Simulation summary

DFT-PBEsol gives ZnAu2Sc [Fm-3m] an electronic DOS in a window of about ±0.2 eV centered on the Fermi energy of 0.481 states/eV per atom and an average Fermi velocity of 7.368 10⁵ m/s. N12 predicts that Mg2Ba3 [P4/mmm] has an electronic DOS in a window of about ±0.2 eV centered on the Fermi energy of 1.064 states/eV per atom. DFT-HSE06 predicts that Ga2NbZr3C2 [P3m1] has an electronic DOS in a window of about ±0.2 eV centered on the Fermi energy of 0.280 states/eV per atom. PBEsol+SOC predicts that the (100) surface of CePd2Si2 [I4/mmm] (8.3 Å film) has an electronic DOS in a window of about ±0.2 eV centered on the Fermi energy of 1.889 states/eV per atom, a largest local spin magnetic moment μ_spin of 0.782 μB and a maximum magnitude of the site-projected orbital moment of 0.888 μB. DFT-r2SCAN predicts that a (101)-oriented film of AlCr4V (about 8 Å thick, with W for the outermost Cr) (remark: doubtful: the cells may be in different spin or electronic states, so their differences needn't come from the stated change) has an electronic DOS in a window of about ±0.2 eV centered on the Fermi energy of 0.783 states/eV per atom. DFT-PBEsol predicts that AlPdSr2(11-20) surface [R3m] (17.4 Å film) has an electronic DOS in a window of about ±0.2 eV centered on the Fermi energy of 0.804 states/eV per atom. PBEsol+SOC predicts that a (001) film of MnAl2Ge (about 8 Å thick (on the ordered crystal's own axes)) has an electronic DOS in a window of about ±0.2 eV centered on the Fermi energy of 0.475 states/eV per atom, a largest local spin magnetic moment μ_spin of 0.295 μB and a maximum magnitude of the site-projected orbital moment of 0.002 μB. DFT-HSE06 gives the (111) surface of RuIr3 [Pm-3m] (4.4 Å film) (remark: doubtful) an electronic DOS in a window of about ±0.2 eV centered on the Fermi energy of 1.142 states/eV per atom. DFT-r2SCAN gives Pt3Nb(100) surface [Pmmn] (9.1 Å film) an electronic DOS in a window of about ±0.2 eV centered on the Fermi energy of 0.588 states/eV per atom. DFT (LDA) predicts that the (11-20) surface of LaZnAsN [P63mc] (4.0 Å film) has an electronic DOS in a window of about ±0.2 eV centered on the Fermi energy of 0.934 states/eV per atom. MS1 gives UNI [P4/nmm] (remark: doubtful) an electronic DOS in a window of about ±0.2 eV centered on the Fermi energy of 0.969 states/eV per atom and a spin polarisation in the vicinity of the Fermi level of 100 %. DFT-PBEsol gives BiNb5(100) surface [Cmmm] (4.6 Å film) (remark: doubtful) an electronic DOS in a window of about ±0.2 eV centered on the Fermi energy of 0.817 states/eV per atom.